Compound & Case & Theory & Remark & Result \\
\hline
ligand substitution in water (C$_{4}$H$_{5}$NO$_{4}$²⁻ + [Al(H$_{2}$O)$_{6}$]³⁺ ⇌ [Al(C$_{4}$H$_{5}$NO$_{4}$)(H$_{2}$O)$_{3}$]⁺ + 3 H$_{2}$O) & ligand, in any protonation state: iminodiacetate & LC-ωPBE-D3(BJ)/SMD//B3LYP-D4 with no outer waters & the same calculation in ωB97M-V/SMD missed its lab check; the method's mean absolute error on like measurements is 8.8 log units & log10 of the complex formation constant at 25 °C 32.4 \\
the aqueous equilibrium [La(H2O)9]³⁺ + HPO4²⁻ ⇌ [La(HPO4)(H2O)7]⁺ + 2 H2O & ligand, in any protonation state: phosphate & ωB97M-V/SMD//B3LYP-D4 with 12 explicit outer waters & this method missed its lab check; the method's mean absolute error on like measurements is 1.8 log units & log10 of the complex formation constant at 25 °C 4.5; Δ$_{r}$G⦵(25 °C) -25.7 kJ mol⁻¹ \\
displacement of 2 H$_{2}$O from aqueous [In(H$_{2}$O)$_{6}$]³⁺ by one C$_{2}$H$_{8}$N$_{2}$ to form [In(C$_{2}$H$_{8}$N$_{2}$)(H$_{2}$O)$_{4}$]³⁺ & ligand, in any protonation state: ethylenediamine & r2SCAN-D4/SMD//B3LYP-D4 with 12 explicit outer waters & the same calculation in ωB97M-V/SMD missed its lab check; the method's mean absolute error on like measurements is 1.9 log units; a structure keeps a stray imaginary mode & log10 of the complex formation constant at 25 °C 11.6 \\
reaction [Fe(H$_{2}$O)$_{6}$]³⁺ + NH$_{2}$OH ⇌ [Fe(NH$_{2}$OH)(H$_{2}$O)$_{5}$]³⁺ + H$_{2}$O in aqueous solution & ligand, in any protonation state: hydroxylamine & r2SCAN-D4/SMD//B3LYP-D4 with 12 explicit outer waters & the same calculation in ωB97M-V/SMD missed its lab check; the method's mean absolute error on like measurements is 1.9 log units & log10 of the complex formation constant at 25 °C 6.4 \\